Calculated properties

Formula & System & Functional & Remark & ⁶⁷Zn quadrupolar coupling constant C_Q [MHz] & EFG tensor asymmetry \\
\hline
amorphous InGaZnO$_{4}$ quenched at 3 K/ps & Zn atom (with a share of the trapped electrons; neighbours O at 1.98, 2.01 and 2.08 Å; nearest metal Ga at 2.50 Å; 1.42 Å from the defect) at an O vacancy holding one H (charge -1; as H on metal; the missing O was bonded to 2 Ga and 1 Zn; nearest metals Zn at 1.4 Å, Ga at 1.4 Å, Ga at 2.0 Å, Zn at 3.4 Å and Zn at 3.7 Å) & r2SCAN meta-GGA & such values missed their lab check; a learned potential made the glass; it may ionize in a larger cell; metals trap two of the electrons, and in HSE06 such forms are almost never as stable as charge +1 & -13.3 & 0.22 \\